Simulation summary

Q: What does r2SCAN+rVV10 shifted to the HSE06 gap give for C24H23BrO3 (P1)?
A: The refractive index n (λ → ∞) is 1.77, the clamped-ion dielectric permittivity ε(∞) is 3.13, the 589 nm refractive index is 1.82, the long-wavelength refractive-index anisotropy is 0.286, the refractive-index anisotropy at 589 nm is 0.338 and the Abbe number is 20.

Task: estimate the r2SCAN result for Sr(SCN)$_2$ (strontium thiocyanate) (C2/c, No. 15).
Answer: ratio of bulk modulus to shear modulus 1.76, longitudinal sound velocity 4.34 km/s, speed of sound (transverse waves) 2.47 km/s, average sound velocity 2.75 km/s, characteristic Debye temperature Θ 305 K and κ$_L$,min 0.72 W m⁻¹ K⁻¹

Q: What does r2SCAN+rVV10 give for SiSe$_2$ (silicon diselenide) (I4/mcm, No. 140)?
A: The electron effective mass m* is 0.58 m₀.

Task: estimate the r2SCAN result for Nb$_2$AuSn (I4/mmm, No. 139).
Answer: ε$_2$ at 0.5 eV excluding the intraband (Drude) term 34, ε$_2$ at 0.75 eV excluding the intraband (Drude) term 34, ε$_2$ at 1 eV excluding the intraband (Drude) term 33, ε$_2$ at 1.25 eV excluding the intraband (Drude) term 34, ε$_2$ at 1.5 eV excluding the intraband (Drude) term 27 and ε$_2$ at 2 eV excluding the intraband (Drude) term 20

Q: What does r2SCAN give for K2RaPb4 (C2/c)?
A: The 3p orbital population per K atom (occupied states) is 6.0, the occupied K 3p band center relative to the Fermi level is -15.62 eV, the 6s orbital population per Pb atom (occupied states) is 1.7, the occupied Pb 6s band center relative to the Fermi level is -8.26 eV, the 6p orbital population per Pb atom (occupied states) is 2.9 and the occupied Pb 6p band center relative to the Fermi level is -1.65 eV.

Q: What does r2SCAN give for LiRuPdSi (F$\bar{4}$3m, No. 216)?
A: The orbital-resolved DOS at E$_F$ for Ru 4d (eV⁻¹ per Ru atom) is 0.67, the orbital-resolved DOS at E$_F$ for Pd 4d (eV⁻¹ per Pd atom) is 0.14 and the orbital-resolved DOS at E$_F$ for Si 3p (eV⁻¹ per Si atom) is 0.14.

Task: estimate the r2SCAN result for Mg$_{13}$Ga$_{16}$ (I$\bar{4}$3m, No. 217).
Answer: ε$_2$ at 3 eV excluding the intraband (Drude) term 11 and ε$_2$ at 5 eV excluding the intraband (Drude) term 1.8

Task: estimate the r2SCAN+rVV10 result for La$_2$PtTe (R$\bar{3}$m, No. 166).
Answer: 5d orbital population per La atom (occupied states) 2.0, occupied La 5d band center relative to the Fermi level -2.75 eV, 4f orbital population per La atom (occupied states) 0.2, occupied La 4f band center relative to the Fermi level -2.51 eV, 5d orbital population per Pt atom (occupied states) 8.9 and occupied Pt 5d band center relative to the Fermi level -3.70 eV

Q: What does r2SCAN give for TaNi3Pd2 (Cmmm)?
A: The mean imaginary part of the interband dielectric function from 800 to 2500 nm is 46.

Task: estimate the r2SCAN+U result for Li$_4$NiMn$_3$(PO$_4$)$_4$ (Pm, No. 6).
Answer: Ni-site V$_{zz}$ -1.63 ×10²¹ V/m², electric field gradient asymmetry η at the nickel nucleus 0.00, magnitude of the Ni quadrupole coupling constant 6.37 MHz and highest Ni NQR frequency 3.19 MHz

Q: What does r2SCAN give for SrMg$_2$Si (P4/nmm, No. 129)?
A: The width of the hyperbolic frequency range is 0.18 eV and the mean imaginary part of the interband dielectric function from 800 to 2500 nm is 14.

Task: estimate the r2SCAN+U+rVV10 result for Ti$_3$TeCl$_7$ (P3m1, No. 156).
Answer: NN Ti–Cl separation 2.44 Å and NN Ti–Te separation 2.74 Å

Q: What does r2SCAN give for Ti$_6$GaAl (P$\bar{6}$m2, No. 187)?
A: The ρλ product along the least favorable axis is 64.7 ×10⁻¹⁶ Ω m² and the current spin polarisation P is 4 %.

Task: estimate the r2SCAN result for Sr$_2$Pt$_4$In$_3$Ge (P$\bar{4}$m2, No. 115).
Answer: ρλ product along the least favorable axis 39.1 ×10⁻¹⁶ Ω m²

Q: What does r2SCAN give for Ag5ZnGa8 (I-4)?
A: The Zn-site V$_{zz}$ is -0.93 ×10²¹ V/m², the electric field gradient asymmetry η at the zinc nucleus is 0.00, the magnitude of the Zn quadrupole coupling constant is 2.73 MHz and the highest Zn NQR frequency is 0.820 MHz.

Q: What does r2SCAN give for La$_2$Pd$_4$InAs$_3$ (P$\bar{4}$m2, No. 115)?
A: The ρλ product along the least favorable axis is 36.3 ×10⁻¹⁶ Ω m².

Task: estimate the r2SCAN+U result for KPu$_2$Cl$_7$ (Cmmm, No. 65).
Answer: avg. Bader charge (K) 0.93 e, avg. Bader charge (Pu) 2.09 e and avg. Bader charge (Cl) -0.73 e

Task: estimate the r2SCAN result for Ca$_2$PtAu (Amm2, No. 38).
Answer: bare plasma frequency ω$_{pl}$ 4.53 eV, v$_F$,rms 7.39 ×10⁵ m/s, ρλ 18.8 ×10⁻¹⁶ Ω m², lowest Drude plasma frequency 3.61 eV, largest principal plasma frequency 5.46 eV and ρ × λ (best axis) 13.5 ×10⁻¹⁶ Ω m²

Task: estimate the r2SCAN+U result for hexagonal rubidium hexafluoromanganate(IV).
Answer: valence-band hole effective mass within the ab plane 38 m₀

Q: What does r2SCAN give for Cs2UAs2S6 (C2/m)?
A: The r²SCAN energy gap without spin-orbit interaction is 0.98 eV.

Q: What does r2SCAN give for Sc$_6$CoRu$_5$ (Immm, No. 71)?
A: The elastic shear modulus is 56.8 GPa, the Young's modulus is 150 GPa, the negative ratio of transverse to axial strain is 0.32, the density is 7.12 g cm⁻³, the bulk modulus of elasticity is 137 GPa and the Ranganathan–Ostoja-Starzewski anisotropy index is 0.45.

Task: estimate the r2SCAN result for La$_6$Au$_2$C (P2$_1$/c, No. 14).
Answer: ρλ product along the least favorable axis 38.7 ×10⁻¹⁶ Ω m²

Task: estimate the r2SCAN result for BaBiO3 (Imma).
Answer: density 7.90 g cm⁻³
In experiments on BaBiO3 (orthorhombic), the density is 7.88 g/cm³.

Q: What does r2SCAN give for V$_6$Cr$_2$Ga (C2/m, No. 12)?
A: The average Bader volume of V is 12.4 Å3, the average Bader volume of Cr is 14.2 Å3 and the average Bader volume of Ga is 17.0 Å3.